Computed values

Compound & Symmetry & Method & Atomic volume [Å3/atom] \\
\hline
S4 Sc1 Ti2 & No. 12 & DFT-r2SCAN & 18.4 \\